Simulation summary

| crystal | space group | case | functional | remark | result |
|---|---|---|---|---|---|
| Na2PtTe2 | Cmc21 | - | PBEsol | - | formation energy -0.7 eV/atom |
| CuSO4(101) surface | P-42c | 3.9 Å thick | HSEsol | doubtful: this k-mesh is coarse for a metal | electron affinity 5.9 eV |
| MnCo4 | I4/m | - | optPBE-vdW | - | density of states within about 0.2 eV of the Fermi level 1.468 states/eV per atom; spin polarisation near the Fermi level -26.52 %; largest spin moment on one atom 2.828 μB |
| Y5AgIn4(101) surface | P4/mmm | 10.5 Å thick | HSE06 | - | work function 3.7 eV |